DFT results

| crystal | case | functional | remark | result |
|---|---|---|---|---|
| AlSb (F-43m) at a substitutional O doping level of 5.4×10²⁰ cm⁻³ (Sb-site dopant fraction x = 3.12%) | periodic charge-neutral dopants, lattice of the undoped crystal from vdW-corrected r2SCAN (rVV10), site point group 3m, no spin-orbit coupling | HSE06 on r²SCAN geometries | not checked against measurements | calculated Ē_IB,maj − E_VBM of the lowest in-gap impurity band 0.42 eV; calculated minimum energy of the lowest spin-majority impurity band in the band gap, measured from the valence band maximum 0.17 eV; calculated upper edge of the lowest impurity band for majority spin in the forbidden gap relative to the valence-band top 0.48 eV; lowest in-gap impurity-band filling (majority spin) 100 %; fraction on O of the lowest majority-spin impurity band in the gap 6 %; O-neighbor share of the lowest majority-spin in-gap impurity band 25 % |
| β-Ga2O3 (C2/m) with 4.17% Mn occupancy of the Ga sublattice (N_Mn = 1.6×10²¹ cm⁻³) | neutral dopant in a periodic supercell, site coordinated by 6 O, undoped r2SCAN lattice parameters, Cs site symmetry, without SOC | r2SCAN | not checked against measurements; another form is close in energy, and other methods may prefer it | calculated Ē_IB,maj − E_VBM of the lowest in-gap impurity band 0.05 eV; calculated minimum energy of the lowest spin-majority impurity band in the band gap, measured from the valence band maximum 0.01 eV; calculated upper edge of the lowest impurity band for majority spin in the forbidden gap relative to the valence-band top 0.080 eV; lowest in-gap impurity-band filling (majority spin) 100 %; fraction on Mn of the lowest majority-spin impurity band in the gap 28 %; Mn-neighbor share of the lowest majority-spin in-gap impurity band 32 % |
| InAlP2 (P-4m2) with 3.12% of the P sites occupied by O (6.8×10²⁰ cm⁻³) | chemically ordered alloy, periodic neutral impurities, r2SCAN lattice of the undoped host, spin-orbit coupling neglected | LAK on r²SCAN geometries | not checked against measurements | calculated Ē_IB,maj − E_VBM of the lowest in-gap impurity band 0.62 eV; calculated minimum energy of the lowest spin-majority impurity band in the band gap, measured from the valence band maximum 0.52 eV; calculated upper edge of the lowest impurity band for majority spin in the forbidden gap relative to the valence-band top 0.67 eV; lowest in-gap impurity-band filling (majority spin) 100 %; fraction on O of the lowest majority-spin impurity band in the gap 12 %; O-neighbor share of the lowest majority-spin in-gap impurity band 41 % |